Calculated properties

Calculations on NbRh5 (space group Cmmm) (+2.4% biaxial strain in the (001) plane, other dimensions held) with LDA yield a density of states N(E) averaged over approximately EF ± 0.2 eV of 0.923 states/eV per atom.

With r2SCAN, we obtain for tetragonal MgIrGa (space group I4mm) (+2% biaxial strain in the (001) plane) (remark: without LO-TO splitting) a highest-frequency Γ mode without LO–TO splitting of 327 1/cm.

Calculations on rhombohedral ordered Ga₀.₈₇₅Al₀.₁₂₅As₀.₈₇₅P₀.₁₂₅ (space group R3m) with PBEsol yield a calculated lowest direct band-gap energy E_dir of 0.640 eV.

Calculations on rhombohedral Cs₂K₂ZnP₂ (space group R-3m) with PBEsol (remark: without LO-TO splitting) yield a highest-frequency Γ mode without LO–TO splitting of 410 1/cm.

With r2SCAN, we obtain for tetragonal Hf₆Ga₂C (space group P4/mmm) (on the lattice of Ti6Ga2C) a lowest optical-branch frequency at the BZ center (negative for an imaginary mode) of 99.69 1/cm.

With r2SCAN, we obtain for cubic ordered Ta₀.₅Nb₀.₅Co₃ (space group Fm-3m) (+2% biaxial strain in the (110) plane) a volume of 12.0 A^3/atom.

Calculations on tetragonal PbGe₇ (space group I-42m) with PBEsol yield a bulk modulus B0 of 59 GPa.

Calculations on Si5C (space group I-4m2) (at 10 GPa) with r2SCAN yield a density of states N(E) averaged over approximately EF ± 0.2 eV of 0.045 states/eV per atom.

With PBEsol, we obtain for orthorhombic FrLiZnTeSe (space group C222₁) (remark: without LO-TO splitting) a highest-frequency Γ mode without LO–TO splitting of 366 1/cm.

Calculations on Ca3Zn (space group P-6m2) with LDA yield an E_f of 0.00 eV per atom.

Calculations on RuGe (space group Pm-3m) with PBEsol yield a vL (polycrystal) of 5.721 km s⁻¹, a transverse elastic wave velocity in the polycrystal of 2.790 km s⁻¹ and a θD^el of 391.9 K.

With PBEsol, we obtain for hexagonal MgY₂N (space group P6₃/mmc) an E_f of -0.89 eV per atom.

Calculations on trigonal Y₂CN₂O₂ (space group P-3m1) (+3% biaxial strain in the (0001) plane, other dimensions held) with r2SCAN yield an energy difference ΔE with respect to the unstrained lattice of 19.59 meV per atom and an average in-plane stress (σxx + σyy)/2 (tensile > 0) of 7.341 GPa.

With PET-OMAD-S (machine-learned potential), we obtain for orthorhombic VSi₂ (space group Cmcm) (on the lattice of TiSi2) (remark: without LO-TO splitting) a highest-frequency Γ mode without LO–TO splitting of 415 1/cm.

Calculations on rhombohedral V₂Ta₃ (space group R-3m) with r2SCAN yield an electron-phonon resistivity at 300 K of 33.4 μΩ·cm.

Calculations on hexagonal KInGe (space group P-6m2) with r2SCAN+rVV10 yield a density of states N(E) averaged over approximately EF ± 0.2 eV of 0.069 states/eV per atom.

With PBEsol, we obtain for rhombohedral Ag₅In (space group R32) a lowest optical-branch frequency at the BZ center (negative for an imaginary mode) of 67.46 1/cm, an ab-plane electron-phonon resistivity at room temperature of 4.988 μΩ·cm, a c-axis electron-phonon resistivity at room temperature of 4.206 μΩ·cm, an electron-phonon mass enhancement parameter λ of 0.210 and an electron mean free path (EMFP) at room temperature of 25.53 nm.

With r2SCAN, we obtain for RuPt2Zn (space group P4/mmm) an E_f of -0.11 eV per atom.

Calculations on tetragonal TaMnRh₂ (space group P4/mmm) with LDA (remark: doubtful: it includes the strain energy of another functional's geometry) yield an E_f of -0.37 eV per atom.

Calculations on Be3Zn2O5 (space group R3m) with MACE-MPA-0+D3(BJ) (machine-learned potential) yield an E_f of -2.21 eV per atom.

With HISS, we obtain for ScPt2Zn (space group Fmmm) a calculated energy band gap of 0.00 eV.

With AM05, we obtain for tetragonal FeIr₃ (space group P4/mmm) (+1.2% biaxial strain in the (110) plane) a density of states N(E) averaged over approximately EF ± 0.4 eV of 1.114 states/eV per atom and a largest local spin magnetic moment μ_spin of 2.388 Bohr magnetons.

With r2SCAN, we obtain for tetragonal Hf₅Cd (space group P4/mmm) (+2% uniaxial strain along [100], other dimensions held) a lowest optical-branch frequency at the BZ center (negative for an imaginary mode) of 53.76 1/cm.

Calculations on Ti2PdZn (space group I4/mmm) with vdW-DF3-opt1 yield a calculated energy band gap of 0.00 eV.